Calculated properties

rhombohedral Mg$_{2}$HgZn$_{2}$Se$_{5}$ (R3m, No. 160) by DFT (PBEsol) -> lowest optical phonon at the zone centre (negative if imaginary) 20.43 cm⁻¹
rhombohedral Ge$_{3}$SbGaTe$_{6}$ (R3m, No. 160) by r2SCAN+rVV10 -> lowest optical phonon at the zone centre (negative if imaginary) 15.37 cm⁻¹